First-principles data

Crystal, Symmetry, Case, Theory, Remark, Result
a-Si3N4 with an areal density of 4.3 per nm² for NH2 and 4.3 per nm² for NH, -, "reaction [C5H9O2]* + Hf(NMe2)4 → NMe2* + [C5H9O2]Hf(NMe2)3 (Hf(NMe2)4 = tetrakis(dimethylamido)hafnium) at a full inhibitor layer of pivalic acid (bound by tBuCOOH + NH2* → C5H9O2* + NH3; 3.4 per nm²), less one molecule per cell,, 1.16 nm² cell, gas at 10 Pa", transition-state theory on r²SCAN+rVV10, "not checked against measurements; from a constrained structure, not a true saddle; its edge-sharing tetrahedra may be unusually reactive; one patch of a glass that a learned potential made; the final products' energy is unknown; the slab has a lower form; with estimated vibrations", "base-10 logarithm of the per-site net rate in s⁻¹ at 150 °C, assuming no competing reactions -41.3; base-10 logarithm of the per-site net rate in s⁻¹ at 250 °C, assuming no competing reactions -34.7; base-10 logarithm of the per-site net rate in s⁻¹ at 350 °C, assuming no competing reactions -30.2"
rutile TiO2 with 2 Al for Ti and 1 O vacancy in 16 formula units, -, "lowest arrangement found, (101) film at -2% biaxial strain, space group P1", DFT (PBEsol), not checked against measurements; the rutile cell can't hold a distortion that may lower it; for one orientation of the dopants, strain-induced energy change ΔE from the zero-stress state 25.8 meV per formula unit; mean biaxial stress (negative if compressive) -7.0 GPa
amorphous InGaZnO4 with a low mass density of 4.75 g cm⁻³, -, "O atom (neighbours Zn at 2.08 Å (which has 4 O), In at 2.08 Å (5 O), In at 2.12 Å (4 O), Ga at 2.12 Å (5 O)), defect-free, quenched sample 6", HSE06 ΔSCF on r²SCAN geometries, not checked against measurements; a learned potential made the glass, ΔE_B(O 1s) with respect to the pristine-film O average 0.06 eV
originally adsorbate-free amorphous HfO2 following an uptake of 15.1 HF per nm², -, 1.20 nm² cell, r²SCAN+rVV10, "a rebuilt layer, which a real surface needn't reach; one patch of a glass that a learned potential made", "average Bader charge before modification on lifted surface O bonded to 2 added H -1.33 e; mean q_Bader(O) after modification, lifted surface O bonded to 2 added H atoms -1.23 e; average pre-modification O–Hf bond distance over the unbroken backbonds of lifted surface O coordinated to 2 added H 2.258 angstrom; average length of the intact O–Hf back bonds after surface modification (lifted surface O bonded to 2 added H) 2.182 angstrom"
gas-phase dissociative ionization e⁻ + MoCl5(SMe) → MoCl5⁺ + SMe + 2 e⁻, -, -, ωB97M-V//ωB97X-D3(BJ), not checked against measurements; spin-contaminated, minimum energy thermochemically required for the reaction at 0 K 10.18 eV
MoSi2 (moly disilicide), "I4/mmm, No. 139", "free-standing 1.17 nm thick (001) film, 9 atomic layers, both faces Si-terminated and cut 1.29 Å above the next Mo layer, with 9.7 O atoms/nm² adsorbed in an ordered layer on the top face", PBEsol on rescaled r²SCAN geometries, not checked against measurements; partly reconstructed from the ideal cut, "energy of adsorption per oxygen atom from 1/2 O2, negative when bound, neglecting zero-point vibrations -3.04 eV"
zinc-blende AlAs, F-43m, S on As's site, DFT (r2SCAN), -, "net atomic charge of S from Bader analysis, defect charge state +1 -1.66 e"
"Ru(0001), with a quarter layer of O in hcp hollows (2×2)", -, "O atom (bonded to S) of intact adsorbed MeSO3H, coverage 0.99 per nm²", RPBE ΔSCF on r²SCAN+rVV10 geometries, "its lab check passed, but had no case like this; at best metastable, as a reacted form is lower", Fermi-referenced O 1s XPS binding energy calibrated to a single measured peak 532.01 eV
ligand-loss step Al(CH3CH(CH2)CH3)Cl_ads → AlCl_ads + CH3CH(CH2)CH3_ads on the Al/Rh-terminated RhAl(110) slab, -, -, rev-vdW-DF2, this method missed its lab check, energy barrier for the surface reaction from the adsorbed initial state 0.45 eV
chlorine interstitial defect in amorphous In-Ga-Zn oxide of metal composition In:Ga:Zn = 5:1:6, -, "at a site where it rests at charge -1 as a chloride ion, with Cl bonded to Zn at 2.42 Å, Ga at 2.69 Å, Zn at 2.75 Å, In at 2.85 Å, Fermi level at the conduction band minimum, against ½Cl2", HSE06 (relaxed in HSE06), a learned potential made the glass; not checked against measurements; one site in one model, "defect formation energy, q = -1 -0.89 eV"
AlSb, F-43m, "slip by 1/2[1-10] on (111), in the shuffle set, under 3% tensile strain along the plane's normal, counting the work against that constant stress", DFT (r2SCAN), not checked against measurements, γ_us (normal and lateral relaxation) 956 mJ/m²; position of the unstable stacking fault as a fraction of the slip vector (normal and lateral relaxation) 0.5
the gas-phase oxidative addition Ru(C6H6) + H2O → RuH(C6H6)(OH), -, -, CCSD(T)//ωB97X-D3(BJ) (ωB97X-V for some structures), the same calculation in ωB97M-V missed its lab check on transition metals' reaction enthalpies, enthalpy change of the reaction at 298 K -165.4 kJ mol⁻¹
Al(CH3CH(CH3)O)(C2H5)* → Al(C2H5)* + CH3CH(CH3)O* on the Al-terminated Al3Ti(110) surface, -, -, optB88-vdW//rev-vdW-DF2, this method puts whole depositions too far uphill, ΔE_rxn (species adsorbed separately) 0.43 eV
GaAl7N8, Cm, "O on N's site, an ordered alloy, on the 4b site with 3 Al + 1 Ga neighbours at a mean 1.90 Å", DFT (r2SCAN), this charge state isn't settled, "closest oxygen–aluminum distance, charge state 0 1.82 angstrom; O off-site displacement, q = 0 0.47 angstrom; closest oxygen–aluminum distance, charge state -1 1.76 angstrom; O off-site displacement, q = -1 0.82 angstrom"
amorphous 5:1:3 indium-gallium-zinc oxide, -, "O atom (neighbours Zn at 1.96 Å (which has 4 O), Zn at 2.09 Å (5 O), In at 2.16 Å (6 O), In at 2.18 Å (6 O)), defect-free, quenched sample 1, 1 eV broadening, energy scale calibrated to ZnO's measured peak", r²SCAN with a full core hole, not checked against measurements; a learned potential made the glass, oxygen K-edge photoabsorption cross section at peak 1 of 2 1.14 Mb; oxygen K-edge photoabsorption cross section at peak 2 of 2 0.94 Mb
FCC Rh (111)/C40 VSi2 (0001) heterostructure, -, "listed from the bottom up, matched at 3:1 surface cells, strained by up to 1.4%, close-packed rows parallel", LAK + Landauer transport, the same calculation in r2SCAN missed its lab check on sharp joins of pure metals; an idealized interface, specific resistance 2.16 fΩ m²; average probability that an electron coming from the lower Rh is reflected 88.3 %; ⟨R⟩ from the top VSi2 side 26.7 %; Landauer conductance per unit area 0.2663 ×10¹⁵ S/m²